Simulation summary

[GGA-PBEsol] HfTaCN [P3m1], on the lattice of HfWCN: mean nearest-neighbor separation = 2.222 Å, ⟨d⟩ from the Ta site to its 6 NNs = 2.210 Å
[GGA-PBE] zinc-blende AlAs [F-43m], +4.5% shear strain between [001] and [110]: mean nearest-neighbor separation = 2.460 Å, shortest Al–X distance (X in the first shell) = 2.460 Å, d_max from Al to its first coordination shell = 2.506 Å
[r²SCAN] KLiNb2O6 [No. 5], under biaxial strain of +2.4% in the (001) plane, other dimensions fixed: mean nearest-neighbor separation = 2.018 Å, shortest Nb–X distance (X in the first shell) = 1.920 Å, d_max from Nb to its first coordination shell = 2.152 Å
[GGA-PBEsol] CrOI, nanosheet (remark: not the ground state): mean nearest-neighbor separation = 2.195 Å, thickness excluding van der Waals radii = 5.641 Å, a-axis length = 3.413 Å, length of lattice vector b = 3.848 Å, ⟨d⟩ from the I site to its 2 NNs = 2.647 Å
[GGA-PBE] RbAgGeF6 [P3m1], on the lattice of RbKGeF6: mean nearest-neighbor separation = 2.021 Å, ⟨d⟩ from the Ag site to its 12 NNs = 2.965 Å
[GGA-PBEsol] alpha-quartz SiO2 [No. 154], +2.25% strain along [0001], no Poisson relaxation: mean nearest-neighbor separation = 1.621 Å, shortest Si–X distance (X in the first shell) = 1.621 Å, d_max from Si to its first coordination shell = 1.625 Å
[GGA-PBEsol] BaSrTi2O6 [No. 123], under biaxial strain of +1.5% in the (100) plane, other dimensions fixed: mean nearest-neighbor separation = 2.139 Å, shortest O–X distance (X in the first shell) = 1.954 Å, d_max from O to its first coordination shell = 2.039 Å
[GGA-PBEsol] IrCo2 [P-3m1], +1.6% biaxial strain in the (0001) plane, other dimensions held: mean nearest-neighbor separation = 2.481 Å, shortest Ir–X distance (X in the first shell) = 2.572 Å, d_max from Ir to its first coordination shell = 2.737 Å
[GGA-PBEsol] Mo (remark: doubtful): mean nearest-neighbor separation = 2.712 Å, ⟨d⟩ from the Mo site to its 8 NNs = 2.712 Å
[DFT-LDA] PtCoNi2Si2 [P3m1], on the lattice of PtPdNi2Si2: mean nearest-neighbor separation = 2.336 Å, ⟨d⟩ from the Co site to its 10 NNs = 2.541 Å
[GGA-PBEsol] PdAuAg2 [Pmm2], -3% biaxial strain in the (001) plane, other dimensions held: mean nearest-neighbor separation = 2.747 Å, shortest Au–X distance (X in the first shell) = 2.747 Å, d_max from Au to its first coordination shell = 2.796 Å
[GGA-PBE] MnFe2Pd2Ni7 [Pmm2], +1.6% uniaxial strain along [010], other dimensions held: mean nearest-neighbor separation = 2.540 Å, shortest Fe–X distance (X in the first shell) = 2.470 Å, d_max from Fe to its first coordination shell = 2.636 Å
[GGA-PBE] PbHg2S2Se [No. 156], same cell size and shape as PbCd2S2Se: mean nearest-neighbor separation = 2.655 Å, ⟨d⟩ from the Hg site to its 4 NNs = 2.646 Å
[GGA-PBEsol] La3Si7 [Cmmm], on the lattice of La3Ge7: mean nearest-neighbor separation = 2.907 Å, average distance from the Si site to the atoms in its nearest-neighbour shell = 2.992 Å
[GGA-PBEsol] In5Al3P7As [No. 8], under biaxial strain of +3% in the (001) plane, other dimensions fixed: mean nearest-neighbor separation = 2.502 Å, shortest In–X distance (X in the first shell) = 2.577 Å, d_max from In to its first coordination shell = 2.648 Å
[GGA-PBEsol] CuAu-ordered GaAlN2 [No. 115], under biaxial strain of +3% in the (110) plane, other dimensions fixed: mean nearest-neighbor separation = 1.947 Å, shortest N–X distance (X in the first shell) = 1.933 Å, d_max from N to its first coordination shell = 1.987 Å
[GGA-PBEsol] CdI2, nanosheet, biaxial strain ε∥ = +1%: mean nearest-neighbor separation = 2.981 Å, thickness excluding van der Waals radii = 3.370 Å, shortest Cd–X distance (X in the first shell) = 2.981 Å, d_max from Cd to its first coordination shell = 2.981 Å
[GGA-PBEsol] V2N [No. 162], same cell size and shape as Ta2N: mean nearest-neighbor separation = 2.118 Å, ⟨d⟩ from the V site to its 3 NNs = 2.127 Å
[GGA-PBEsol] Si3N4 [No. 220], same cell size and shape as Ge3N4: mean nearest-neighbor separation = 1.840 Å, ⟨d⟩ from the Si site to its 4 NNs = 1.840 Å
[GGA-PBEsol] Hf3ZrO8 [No. 115], under biaxial strain of +3% in the (100) plane, other dimensions fixed: mean nearest-neighbor separation = 2.067 Å, shortest Hf–X distance (X in the first shell) = 2.055 Å, d_max from Hf to its first coordination shell = 2.086 Å
[GGA-PBEsol] MgHgSeTe [No. 156], same cell size and shape as CdHgSeTe: mean nearest-neighbor separation = 2.670 Å, ⟨d⟩ from the Mg site to its 4 NNs = 2.729 Å
[GGA-PBE] HfS2, nanosheet: mean nearest-neighbor separation = 2.558 Å, thickness excluding van der Waals radii = 2.896 Å, a-axis length = 3.652 Å, ⟨d⟩ from the Hf site to its 6 NNs = 2.558 Å
[GGA-PBEsol] RuNbO4 [No. 65], under biaxial strain of +2.4% in the (100) plane, other dimensions fixed: mean nearest-neighbor separation = 2.017 Å, shortest Ru–X distance (X in the first shell) = 2.009 Å, d_max from Ru to its first coordination shell = 2.077 Å
[r²SCAN] zinc-blende CdSe, [001]–[110] shear strain: +0.75%: mean nearest-neighbor separation = 2.651 Å, shortest Cd–X distance (X in the first shell) = 2.651 Å, d_max from Cd to its first coordination shell = 2.654 Å
[r²SCAN] Ga3B2N5 [No. 119], [001]–[110] shear strain: +4.5%: mean nearest-neighbor separation = 1.735 Å, shortest N–X distance (X in the first shell) = 1.632 Å, d_max from N to its first coordination shell = 1.905 Å
[GGA-PBE] Ni3Bi4 [No. 12], under biaxial strain of +3% in the (001) plane, other dimensions fixed: mean nearest-neighbor separation = 2.789 Å, shortest Bi–X distance (X in the first shell) = 2.783 Å, d_max from Bi to its first coordination shell = 2.862 Å
[GGA-PBEsol] Cd2SSe [No. 123], +1.6% strain along [001], no Poisson relaxation: mean nearest-neighbor separation = 2.760 Å, shortest Se–X distance (X in the first shell) = 2.760 Å, d_max from Se to its first coordination shell = 2.811 Å
[GGA-PBEsol] RuCoPtNi [No. 25], same cell size and shape as FeCoPtNi: mean nearest-neighbor separation = 2.503 Å, ⟨d⟩ from the Ru site to its 12 NNs = 2.544 Å
[GGA-PBE] Rb2PbSnI6 [P4/mmm], on the lattice of Cs2PbSnI6: mean nearest-neighbor separation = 3.419 Å, ⟨d⟩ from the Rb site to its 12 NNs = 4.495 Å
[PBE+D3(BJ)] Al4Te2SeS [No. 156], same cell size and shape as Ga4Te2SeS: mean nearest-neighbor separation = 2.524 Å, ⟨d⟩ from the Al site to its 4 NNs = 2.545 Å
[GGA-PBEsol] Bi2SbAsSe3Te3, nanosheet, biaxial strain ε∥ = -2%: mean nearest-neighbor separation = 2.802 Å, thickness excluding van der Waals radii = 7.432 Å, shortest Bi–X distance (X in the first shell) = 2.811 Å, d_max from Bi to its first coordination shell = 3.235 Å
[PBE+D3(BJ)] BiSb3Se6 [R3m], +0.75% shear strain between [1-100] and [0001]: mean nearest-neighbor separation = 2.848 Å, shortest Se–X distance (X in the first shell) = 2.801 Å, d_max from Se to its first coordination shell = 3.057 Å